Simulation summary

Formula; Symmetry; System; Theory; Result
Cs2InF5; P4/mmm; neutral F-site vacancy (VF) (5-fold site), 32-atom simulation cell; LDA; "M_tot per cell 1 μ_B; maximum atom-resolved spin moment 0.213 μ_B"
ordered Sc0.25Ga0.5Al0.25N; Amm2; substitutional P on the N site (PN) (next to 1 Al, 2 Ga and 1 Sc), 1 out of 16; HSE06; "theoretical widest gap in the density of states around E_F 2.856 eV; theoretical HOMO-LUMO gap 2.856 eV"